Simulation summary

formula & symmetry & system & method & remark & result & expt. \\
\hline
In3N4Zr6 & P-6m2, no. 187 & - & r²SCAN & - & G-modulus 78.5 GPa; elastic modulus (E) 201 GPa & - \\
CsLiSn2 & R-3m, no. 166 & - & r2SCAN+rVV10 & - & density 4.53 g/cm3; ΔE vs. competing phases 56 meV per atom; crystal binding energy relative to isolated atoms 2.69 eV per atom; electronic density of states at the Fermi level N(E_F) 0.04 per eV per atom & - \\
Mo4O15Y2 & P2_1/c, no. 14 & - & r²SCAN & - & density 3.98 g/cm3; ΔE vs. competing phases -3 meV per atom; crystal binding energy relative to isolated atoms 6.10 eV per atom & - \\
(0001) CNTaZn surface & P3m1, no. 156 & - & r²SCAN & may be polar & E_surf 1.80 J/m² & - \\
(10-12) InN3Zr4 surface & P6_3/mmc, no. 194 & - & r²SCAN & - & WF 3.06 eV & - \\
AgBr3GaH2Si3 & P-1, no. 2 & - & HSE & - & theoretical bandgap energy 2.73 eV & - \\
Li2As7Te12 & Cm & - & r²SCAN & - & enthalpy of formation -0.12 eV per atom & - \\
Ba2CrS4 & I4/mmm, no. 139 & - & r²SCAN & - & largest site-resolved magnetic moment 2.51 Bohr magnetons; magnetic polarization J 0.00 T; absolute value of the spin polarization at E_F 0.00 %; min(E_non-FM) − E_FM -6 meV per magnetic atom & - \\
Ba6CaNi2W3O18 & I4/m & - & r²SCAN & - & bulk modulus B 135 GPa & - \\
BeGe3SeZr2 & P4/nmm, no. 129 & - & r²SCAN & - & magnetization M 0.00 μB/atom & - \\
(11-20) O9S3 surface & R3m, no. 160 & - & r²SCAN & - & E_surf 0.00 J/m² & - \\
Ruddlesden-Popper Fe2O6Sr3 & I4/mmm, no. 139 & - & r2SCAN+U & - & enthalpy of formation -2.55 eV per atom & formation enthalpy -684.6 kcal/mol (298 K) \\
Ta19Nb4PbBi & P4mm & no spin & r²SCAN & - & enthalpy of formation 0.02 eV per atom & - \\
Li2PbO3 & C2/c & - & G0W0 with spin-orbit coupling & - & theoretical bandgap energy 2.56 eV & - \\
BeCd2Te4Zn & I-4, no. 82 & - & GGA-PBEsol & - & density 5.79 g/cm3; ΔE vs. competing phases 12 meV per atom & - \\
GeInSbSi & Cc, no. 9 & - & r²SCAN & - & density 5.08 g/cm3; ΔE vs. competing phases 130 meV per atom; crystal binding energy relative to isolated atoms 3.36 eV per atom & - \\
CaLu2O4 & Cmcm, no. 63 & - & r²SCAN & - & G-modulus 70 GPa; elastic modulus (E) 180 GPa & - \\
half-Heusler MgPtSb & F-43m & - & r2SCAN+rVV10 & - & enthalpy of formation -0.76 eV per atom & - \\
NiV2O6 & C2/m & (20-1) surface & r2SCAN+rVV10 & - & ionization potential (semilocal DFT) 8.95 eV; depth of the conduction band minimum below the vacuum level in semilocal DFT 7.03 eV & - \\
Fe14Cu3Al10Si & Pmm2 & - & r²SCAN & - & magnetization M 0.00 μB/atom & - \\
W2TeSe3 & Cmce & - & r2SCAN+rVV10 & - & lowest formation energy of an A_B + B_A antisite defect pair 7.82 eV & - \\
CuPt-ordered AlAs2Ga & - & - & HSE & - & cell volume per atom 22.9 Å³ per atom & - \\
(010) Ba3O10RuSn2Sr surface & Cmc2_1, no. 36 & - & r²SCAN & - & ionization potential 2.81 eV & - \\
B16NiRu7 & Imm2, no. 44 & - & r²SCAN & - & bulk modulus B 288 GPa & - \\